Q: What does DFT (PBEsol) give for CsMg2Cu2As3 (Pmmm) (at 1.5 GPa)?
A: The volume is 21.8 Å³ per atom.